We ran HISS on C on Si's site in β-Si3N4 in P63/m (net spin 1 μB at charge +1 and 0 μB at charge 0) (remark: one vibration describes it poorly; from an extrapolated curve; such barriers missed their lab check, and real ones can be far lower) and found that its classical capture barrier from the configuration-coordinate curves (hole capture at charge 0) is 0.15 eV and its Marcus capture barrier (hole capture at charge 0) is 0.06 eV.

We ran rev-vdW-DF2 on the band of the symmetric C-H stretch of CH3 bonded to Si (one mode per cell) at the reacting site after the step SiH3CH3(g) → SiH3* + CH3* (at the two atoms of one dimer (bare Si and bare Si)) on otherwise H-passivated Si(001)-(2×1) surface (2.4 nm² cell) (remark: the product may have lower forms) and found that its harmonic wavenumber is 2935 cm-1.

We ran r²SCAN-D4//ωB97X-D3(BJ) on the gas-phase protolysis Ti(CH3)2Cp2 + CH3OH → Ti(CH3O)(CH3)Cp2 + CH4 (remark: the same calculation in ωB97M-V missed its lab check on activation energies) and found that its activation enthalpy at 298 K (from separated reactants, singlet path) is 45.9 kJ/mol.

We ran PBE0-D3(BJ) on r²SCAN+rVV10 geometries on the reaction P-O + H2S → P-SH + H-O of one molecule with one P-O bond in B/P co-doped amorphous silica (3 B and 2 P per 14 Si, Si<sub>28</sub>B<sub>6</sub>P<sub>4</sub>O<sub>75</sub> supercell) (at one 1.59 Å bond picked as typical, with the attacked P bonded to 4 O, and the leaving O to 1 P and 1 Si at an angle of 129° to the bond) (remark: not checked against measurements; the glass is a bond-switching model) and found that its energy of the molecule beside the bond before it reacts (relative to the free gas and the empty glass) is 0.38 eV.

We ran LDA on r²SCAN+rVV10 geometries on a free-standing (-111) film of 6 cation layers cut from monoclinic (P21/c) HfO2 (with 2 H2O taken up on each face, doped with 2 Al for Hf and 1 O vacancy per 44 Å² cell, dopants in the middle layers) (remark: not checked against measurements) and found that its solution energy (taking up corundum and giving off monoclinic HfO2) is 1.564 eV per Al.

When the magnesium-hydrogen pair (Mg<sub>B</sub>–H<sub>i</sub>) in hexagonal boron nitride (at the measured lattice, charge -1, spin 1/2, about Cs symmetry, nucleus: N with 3 B at 1.45 to 1.51 Å and 1 Mg at 2.25 Å, 1.51 Å from the atom with the most spin) is calculated with DD-PBE0 on HSE06 geometries (remark: this charge is never the stable one), the isotropic ¹⁴N hyperfine coupling a is 19.5 MHz, the axial ¹⁴N hyperfine coupling b (A∥ = a + 2b) is 2.07 MHz and the net spin on the atom (in its Voronoi cell) is 0.047 electrons.

When a Ga atom (bonded to 5 O; to 4 O without the defect; 1.87 Å from the defect) at an O vacancy (charge +2; the missing O was bonded to 3 Ga; nearest metals Ga at 1.9 Å, Ga at 1.9 Å, Ga at 2.1 Å, Ga at 3.2 Å and Zn at 3.5 Å) in Ga-Zn-O in the amorphous phase (Ga:Zn at. ratio 2:1) is calculated with r²SCAN (remark: such values missed their lab check; a learned potential made the glass; includes a lasting rearrangement of the glass), the quadrupole coupling C_Q of ⁷¹Ga is 19.3 MHz and the field-gradient asymmetry η is 0.23.

We ran r²SCAN+rVV10 on tetragonal (P42/nmc) Hf0.5Zr0.5O2 with Na on 6.25% of the cation sites and compensating vacancies on 4.69% of the O sites (stress-free, one quasi-random Hf15Zr15Na2O61 cell) (remark: the tetragonal cell is distorted, and is tetragonal only on average) and found that its effective coordination number of Na is 5.9, its mean bond length of Na is 2.372 Å, its effective coordination number of Hf is 6.5, its mean bond length of Hf is 2.125 Å, its effective coordination number of Zr is 6.8 and its mean bond length of Zr is 2.154 Å.

We ran r²SCAN+rVV10 on wurtzite Zn<sub>0.67</sub>Mg<sub>0.33</sub>O:Na (8.33% of cation sites) with compensating O vacancies (4.17% of O sites) (stress-free, one quasi-random Zn28Mg16Na4O46 cell) (remark: not checked against measurements) and found that its static permittivity perpendicular to c (at fixed strain) is 7.32 and its static permittivity along c (at fixed strain) is 8.28.

We ran rev-vdW-DF2 on r²SCAN+rVV10 geometries on the reaction Si-Si + NH3 → Si-NH2 + H-Si of one molecule with one Si-Si bond in x = 1.75 composition of a-SiOₓ modeled by Si<sub>40</sub>O<sub>70</sub> (at one 2.35 Å bond picked as typical, with the attacked Si bonded to 3 O and 1 Si, and the leaving Si to 3 O and 1 Si at angles of 102°, 103° and 132° to the bond) (remark: not checked against measurements; the glass is a bond-switching model) and found that its energy of the molecule beside the bond before it reacts (relative to the free gas and the empty glass) is -0.50 eV.

We ran RPBE ΔSCF on r²SCAN+rVV10 geometries on a C atom (bonded to 2 O and C, and to N of the surface) of intact adsorbed EtCOOH on structurally distorted (100)-oriented cubic TaN with a bare surface (coverage 0.65 per nm²) (remark: not checked against measurements; the thin slab distorts; the surface is metastable, as it has a lower form; the slab is probably too thin, so it may be 0.4 eV off; at best metastable, as a reacted form is lower) and found that its core-level C 1s binding-energy shift (relative to C bonded to 2 O and C in gaseous EtCOOH, after adding the adsorbate-free surface's work function) is -2.75 eV.

When the boron-silicon pair (B<sub>Si</sub>–Si<sub>Hf</sub>) in zircon-type hafnium orthosilicate (charge -2, spin 1/2, about Cs symmetry, nucleus: O with 1 Si at 1.60 Å and 1 Hf at 2.17 Å, 2.28 Å from the atom with the most spin) is calculated with HSE06, the net p spin on the atom (in its PAW sphere) is 0.040 electrons.

We ran rev-vdW-DF2 on the reaction CHCCHCC* → CCCHCC* + H* on Al/Ru-terminated RuAl(110) (remark: this method missed its lab check) and found that its activation barrier from the adsorbed reactant is 0.93 eV.

When an H atom (neighbours Zn at 1.58 Å (which has 3 O), Zn at 1.80 Å (5 O); nearest O at 2.59 and 2.81 Å) at interstitial H (charge -1; as H on metal; nearest metals Zn at 1.6 Å, Zn at 1.8 Å, Ga at 3.1 Å, Ga at 3.2 Å and Zn at 3.3 Å) in Ga-Zn-O in the amorphous phase (Ga:Zn at. ratio 1:1) is calculated with HSE06 on r²SCAN geometries (remark: such values missed their lab check, which had only other elements; a learned potential made the glass; usually not the lowest form at this charge), the quadrupole coupling C_Q of ²H is 0.074 MHz and the field-gradient asymmetry η is 0.27.

When Si-Br bond cleavage in Si(SiH<sub>3</sub>)<sub>3</sub>-Br (cluster model of halogen-etched Si) by aqueous OH⁻ (4 further explicit waters, etchant at 1 mol/L, direct path with no adduct) is calculated with PBE0-D3(BJ)/SMD//B3LYP-D4 (remark: this method missed its lab check; rough, as its top isn't a saddle), the Gibbs energy barrier at 25 °C (largest rise from the reactants or any minimum reached first) is 35.8 kJ/mol and the log10 of the Eyring rate per bond in s⁻¹ (25 °C, 1 mol/L of etchant) is 6.5.

When the gas-phase protolysis Ta(NH2)F4 + NH3 → Ta(NH2)2F3 + HF is calculated with collision-limit rate theory on ωB97M-V//ωB97X-D3(BJ) (remark: this method missed its lab check on rates; no saddle was found, and the real rate may be far lower), the log10 of an upper bound on the reaction probability per collision (100 °C, high-pressure limit) is -10.6, the log10 of an upper bound on the reaction probability per collision (200 °C, high-pressure limit) is -8.4, the log10 of an upper bound on the reaction probability per collision (300 °C, high-pressure limit) is -6.9 and the log10 of an upper bound on the reaction probability per collision (400 °C, high-pressure limit) is -5.9.

We ran r²SCAN on oxygen diffusing interstitially in Ti<sub>3</sub>SiC<sub>2</sub> (titanium silicocarbide) in P6<sub>3</sub>/mmc, #194 (at rest O takes a site of C and pushes that atom out, at the highest saddle for diffusion within the (001) plane, O next to 1 Si and 1 Ti, host Si displaced off the lattice sites) and found that its vibrational energy ħω of O in the fixed host (lower of two modes across the path) is 20 meV and its vibrational energy ħω of O in the fixed host (higher of two modes across the path) is 85 meV.

When an In atom (neighbours O at 2.02, 2.07, 2.28, 2.28, 2.32 and 2.56 Å; nearest metal In at 3.07 Å; 3.96 Å from the defect) at an O vacancy (charge +2; the missing O was bonded to 1 In and 3 Ga; nearest metals Ga at 1.8 Å, Ga at 2.3 Å, In at 2.8 Å, Ga at 3.2 Å and Ga at 3.5 Å) in In-Ga-O in the amorphous phase (In:Ga at. ratio 1:2) is calculated with r²SCAN (remark: such values missed their lab check, which had only other elements; a learned potential made the glass), the quadrupole coupling C_Q of ¹¹⁵In is -415 MHz and the field-gradient asymmetry η is 0.20.

When an O atom (neighbours Ga at 1.87 Å (which has 4 O), Zn at 2.00 Å (4 O), Zn at 2.05 Å (4 O), Zn at 2.13 Å (4 O)) in amorphous Ga-Zn oxide (Ga:Zn = 1:2) (defect-free, quenched sample 7, 1 eV broadening, energy scale calibrated to ZnO's measured peak) is calculated with r²SCAN with a full core hole (remark: such values missed their lab check; a learned potential made the glass), the onset of the O K-edge absorption (where the cross-section reaches 0.25 Mb) is 532.20 eV, the centroid of the O K-edge absorption (over 528 to 548 eV) is 538.77 eV, the peak energy of the O K-edge absorption (1st of 3 peaks) is 535.2 eV, the peak energy of the O K-edge absorption (2nd of 3 peaks) is 537.9 eV and the peak energy of the O K-edge absorption (3rd of 3 peaks) is 544.5 eV.

When H interstitial in amorphous InGaZnO<sub>4</sub> (cooling rate 3 K/ps) (mean over samples) is calculated with DD-PBE0 + transition-state theory with r²SCAN prefactors (remark: a learned potential made the glass; the activation energy is too high, to judge by measurements), the log10 of the defect's diffusivity in cm²/s (charge +1, at 100 °C) is -17.6 and the log10 of the defect's diffusivity in cm²/s (charge +1, at 200 °C) is -14.2.

When Ag (elemental silver) in Fm-3m, #225 (in shear on (111) along [1-10], other stresses relaxed) is calculated with r²SCAN, the strain normal to the plane (at 17.5% shear strain) is 0.9 %.

When a free-standing (111) slab of monoclinic (P21/c) Hf<sub>0.5</sub>Zr<sub>0.5</sub>O<sub>2</sub> with 6 cation layers (Hf and Zr in alternate planes, bare, doped with 2 La for Hf and 1 O vacancy per 49 Å² cell, dopants in the outermost cation layer) is calculated with one-shot HSE06 on r²SCAN+rVV10 orbitals and geometries (remark: not checked against measurements; the k-mesh can miss a band edge), the ionisation energy (face near the dopants) is 7.21 eV, the ionisation energy (far face) is 7.82 eV, the electron affinity (face near the dopants) is 1.80 eV, the electron affinity (far face) is 2.41 eV and the calculated band gap (counting any surface states) is 5.41 eV.

We ran HSE06//r²SCAN+rVV10 on the AlN (0001) face bearing H<sub>2</sub>O on one in four first-layer Al atoms and OH on all the others, once it has adsorbed 6.0 HF/nm² (1.00 nm² cell) (remark: a rebuilt layer, which a real surface needn't reach; the polar slab has an unscreened field; the starting surface has a lower form) and found that its highest occupied level of the slab's upper half (relative to vacuum) is -8.85 eV.

When the reaction Si-O + HBr → Si-Br + H-O of one molecule with one Si-O bond in amorphous SiO2 with one OH group to six Si (modelled as Si36O75H6) (at one 1.64 Å bond picked for a low transition state, with the attacked Si bonded to 4 O, and the leaving O to 2 Si at an angle of 125° to the bond) is calculated with r²SCAN on r²SCAN+rVV10 geometries (remark: barely checked against measurements; the glass is a bond-switching model; probably about 0.2 eV too low, to judge by coupled cluster on molecules; the highest of 2 saddles; a higher saddle may lie on the way), the transition-state energy (relative to the free gas and the empty glass) is 0.94 eV and the activation barrier (from the molecule's lowest state beside the bond) is 1.13 eV.